Simulation summary

| Compound | Symmetry | Functional | Remark | Highest zone-center phonon frequency [cm-1] |
|---|---|---|---|---|
| MgHfPtZn | F-43m | PET-OMAD-S (machine-learned potential) | without LO-TO splitting | 272 |
| As2Pd7Zr | I4/mmm, #139 | DFT (PBEsol) | without LO-TO splitting | 230 |
| BiPtS | P213, #198 | DFT (PBEsol) | without LO-TO splitting | 264 |
| NiRuSi2Sr | I-4m2, #119 | DFT (PBEsol) | without LO-TO splitting | 401 |
| C2SV4Zn | P-6m2, #187 | DFT (PBEsol) | without LO-TO splitting | 708 |
| HgSeTeZn | P3m1, #156 | Stillinger-Weber (force field) | without LO-TO splitting | 302 |
| Hf2Si2Ti | P4/mbm, #127 | SevenNet-0 (machine-learned potential) | without LO-TO splitting | 408 |
| Mn2Ta2O7 | C2/m | MACE-MPA-0 (machine-learned potential) | not the ground state; without LO-TO splitting | 867 |
| RbLi2YCl6 | R-3 | DFT (PBEsol) | without LO-TO splitting | 323 |
| Ge3N4O3Y2 | P-421m, #113 | DFT (PBEsol) | without LO-TO splitting | 891 |
| In9Rh2 | P21/c, #14 | DFT (PBEsol) | without LO-TO splitting | 226 |
| CoGeMn | P-62m, #189 | DFT (PBEsol) | without LO-TO splitting | 337 |
| SnY2Zn | P21/m, #11 | PET-OMat-S (machine-learned potential) | without LO-TO splitting | 175 |
| LaNi4Si2 | I4/mcm, #140 | DFT (PBEsol) | without LO-TO splitting | 336 |
| Al4As3InSb2 | Imm2, #44 | DFT (PBEsol) | without LO-TO splitting | 353 |
| HfTiMo2N4 | C2/m | DFT (PBEsol) | without LO-TO splitting | 613 |
| CoNi4Pt4 | I4/mmm, #139 | DFT (PBEsol) | without LO-TO splitting | 229 |
| GeHf2NiSi | C2/m, #12 | DFT (PBEsol) | without LO-TO splitting | 429 |
| Cu3Ir | P63/mmc, #194 | SevenNet-l3i5 (machine-learned potential) | without LO-TO splitting | 230 |
| Al3Au2NiSc2Zr | Amm2, #38 | DFT (PBEsol) | without LO-TO splitting | 312 |
| Cu6GeZn5 | P2/m, #10 | PET-OMat-S (machine-learned potential) | without LO-TO splitting | 215 |
| Fe2Mn5 | C2/c, #15 | MEAM (force field) | without LO-TO splitting | 239 |
| Cu5GePt2 | Pbam, #55 | PET-OMat-S (machine-learned potential) | without LO-TO splitting | 219 |
| Mo6NbTa5 | Immm, #71 | PET-OMat-S (machine-learned potential) | without LO-TO splitting | 235 |